Calculated properties

Al₂Cu₂TiSi₃P₈ in P4̄, no. 81 | r2SCAN meta-GGA | density 3.08 g/cm³ | cohesive energy 4.23 eV/atom
PdV2F12 in P-1 | r2SCAN+U+rVV10 | density 3.89 g/cm³ | energy above competing phases -14 meV/atom
GaZr₃N in Cmcm, no. 63 | r2SCAN meta-GGA | density 6.92 g/cm³ | energy above competing phases -61 meV/atom | cohesive energy 6.12 eV/atom | states at Fermi level 0.52 per eV per atom
Ba3Fe2O6 in I4/mmm | r2SCAN+U | density 5.98 g/cm³ | energy above competing phases -14 meV/atom
InKGe₄Se₆S₄ in C2, no. 5 | r2SCAN+rVV10 | density 3.19 g/cm³ | energy above competing phases 37 meV/atom | cohesive energy 3.51 eV/atom
ZnLa₂BaSe₅ in I4/mcm, no. 140 | r2SCAN+rVV10 | density 5.99 g/cm³ | energy above competing phases 1 meV/atom | cohesive energy 4.91 eV/atom
V₇NbTi₆S₂₆ in P3̄, no. 147 | r2SCAN meta-GGA | density 3.41 g/cm³ | cohesive energy 4.88 eV/atom | states at Fermi level 0.359 per eV per atom
Ti₂₄Sb₂₄O in R3, no. 146, without spin polarization | r2SCAN meta-GGA | density 6.40 g/cm³ | cohesive energy 4.20 eV/atom | states at Fermi level 0.802 per eV per atom